Simulation summary

## BaMgB2O5 [C2], +0.5% biaxial strain in the (100) plane
r2SCAN meta-GGA results
atomic volume: 13.2 Å3/atom

## InAl6P7 [Imm2]
MACE-MPA-0 (machine-learned potential) results
atomic volume: 21.5 Å3/atom

## TiP [Fm-3m]
HSE06 hybrid DFT results
atomic volume: 15.1 Å3/atom

## KGeP [P63mc]
MS2 results
atomic volume: 25.1 Å3/atom